Computed values

HSE06 run on wurtzite GaN (P6₃mc), (As_N–Mn_Ga) defect complex, q = +2, S = 1, approx. C3v finished: summed spin population Σρ(As) = -0.15 electrons, summed spin population Σρ(Ga) = 0.07 electrons, summed spin population Σρ(Mn) = 2.46 electrons, summed spin population Σρ(N) = -0.38 electrons
DD-PBE0 on HSE06 geometries run on rutile GeO₂ (P4₂/mnm), As_Ge, charge 0, spin 1/2, about D2h symmetry (remark: this charge is never the stable one) finished: summed spin population Σρ(As) = 0.28 electrons, summed spin population Σρ(Ge) = 0.08 electrons, summed spin population Σρ(O) = 0.64 electrons
r2SCAN on HSE06 geometries run on cubic GaAs, Pt_Ga, +1 charge state, spin-1, near-Cs symmetry (remark: the ground state is unsure; sensitive to the k-mesh) finished: summed spin population Σρ(As) = 1.09 electrons, summed spin population Σρ(Ga) = 0.33 electrons, summed spin population Σρ(Pt) = 0.59 electrons
HSE06 run on alpha-quartz SiO2 (P3221), As on Si's site next to Zr on Si's site, charge 0, spin 1/2, about C1 symmetry (remark: this charge is never the stable one) finished: summed spin population Σρ(As) = 0.43 electrons, summed spin population Σρ(O) = 0.55 electrons, summed spin population Σρ(Si) = 0.02 electrons, summed spin population Σρ(Zr) = 0.00 electrons